Computed values

Q: What does DFT (r2SCAN) give for tetragonal TaVCr4Ga2 in I4/mmm, no. 139 (remark: doubtful)?
A: The density is 8.546 g/cm³, the mean distance to the nearest neighbour is 2.636 Å, the lattice constant a is 5.967 Å, the lattice constant c is 6.323 Å and the mean distance from the Cr site to its 14 nearest neighbours is 2.810 Å.

Q: What does DFT (r2SCAN) give for tetragonal LaY3O4F4 in I4mm, no. 107?
A: The density is 5.379 g/cm³, the mean distance to the nearest neighbour is 2.340 Å, the lattice constant a is 5.511 Å, the lattice constant c is 11.09 Å, the mean distance from Y to its 8 nearest neighbours is 2.378 Å and the mean distance from La to its 8 nearest neighbours is 2.460 Å.

Q: What does DFT (r2SCAN) give for orthorhombic In3P2As in Pmn21, no. 31?
A: The density is 5.004 g/cm³, the mean distance to the nearest neighbour is 2.569 Å, the lattice constant a is 4.224 Å, the lattice constant b is 12.68 Å, the lattice constant c is 5.962 Å and the mean distance from the In site to its 4 nearest neighbours is 2.586 Å.

Task: estimate the DFT (r2SCAN) result for cubic ordered CdTe0.25Se0.75 in P-43m, no. 215.
Answer: density 5.554 g/cm³, mean distance to the nearest neighbour 2.689 Å, lattice constant a 6.244 Å, mean distance from Te to its 4 nearest neighbours 2.797 Å and mean distance from Se to its 4 nearest neighbours 2.674 Å

Task: estimate the DFT (r2SCAN) result for orthorhombic PtAu2Cu in Cmmm, no. 65.
Answer: density 17.37 g/cm³, mean distance to the nearest neighbour 2.777 Å, lattice constant a 5.613 Å, lattice constant b 7.581 Å, lattice constant c 2.932 Å and mean distance from the Au site to its 12 nearest neighbours 2.808 Å

Task: estimate the r²SCAN+rVV10 result for monoclinic Mg2CuI6 in C2/m, no. 12.
Answer: density 4.956 g/cm³, mean distance to the nearest neighbour 2.848 Å, lattice constant a 18.18 Å, lattice constant b 4.044 Å, lattice constant c 8.198 Å and β of the conventional cell 103.7 °

Q: What does DFT (r2SCAN) give for cubic Mo3Rh in Pm-3n, no. 223?
A: The density is 10.66 g/cm³, the mean distance to the nearest neighbour is 2.551 Å, the lattice constant a is 4.955 Å and the mean distance from the Mo site to its 14 nearest neighbours is 2.879 Å.

Q: What does DFT (r2SCAN) give for Th4N4ClF3 in Cm?
A: The density is 8.125 g/cm³, the mean distance to the nearest neighbour is 2.443 Å, the lattice constant a is 16.11 Å, the lattice constant b is 3.989 Å, the lattice constant c is 6.916 Å and the β of the conventional cell is 98.09 °.

Task: estimate the DFT (r2SCAN) result for Ni2CoGa in F-43m.
Answer: density 9.005 g/cm³, mean distance to the nearest neighbour 2.452 Å, lattice constant a 5.662 Å and mean distance from the Ni site to its 8 nearest neighbours 2.452 Å

Q: What does DFT (r2SCAN) give for KSc2NbO6 in R3?
A: The density is 4.124 g/cm³, the mean distance to the nearest neighbour is 2.051 Å, the lattice constant a is 5.481 Å, the lattice constant c is 14.76 Å and the mean distance from the Sc site to its 6 nearest neighbours is 2.136 Å.

Q: What does DFT (r2SCAN) give for InAlPAs in Pmm2?
A: The density is 4.247 g/cm³, the mean distance to the nearest neighbour is 2.482 Å, the lattice constant a is 4.079 Å, the lattice constant b is 4.092 Å, the lattice constant c is 11.60 Å and the mean distance from the Al site to its 4 nearest neighbours is 2.426 Å.

Task: estimate the hybrid DFT (HSE06) result for monoclinic Be2Si2P3Bi in C2, no. 5.
Answer: density 4.179 g/cm³, mean distance to the nearest neighbour 2.232 Å, lattice constant a 11.80 Å, lattice constant b 5.306 Å, lattice constant c 5.327 Å and β of the conventional cell 116.3 °